crystal, space group, theory, remark, result
SrNi, Cmcm, r2SCAN, -, quadrupole coupling size (Ni) 11.0 MHz; highest NQR line (Ni) 5.54 MHz
triclinic Pd4Sb, P-1, r2SCAN, -, field gradient Vzz (Sb) 5.40 ×10²¹ V/m²; field gradient's asymmetry (Sb) 0.63; quadrupole coupling size (Sb) 70.9 MHz; highest NQR line (Sb) 19.9 MHz
RbCuCrTe2Se, P21/m, r2SCAN+rVV10, -, site moments (Cu) -0.08 μB; site moments (Cr) 2.93 μB; site moments (Se) -0.08 μB
HoCo3Cu2, P6/mmm, r2SCAN, "metallic, and in good metals electrons carry most of the heat", electronic thermal conductivity by Wiedemann Franz at 300 K (PBEsol) 24 W/(m K); bulk over shear modulus 2.25; longitudinal sound speed 4.73 km/s; transverse sound speed 2.50 km/s; mean sound speed 2.79 km/s; Debye temperature 346 K; minimum lattice thermal conductivity 0.94 W/(m K)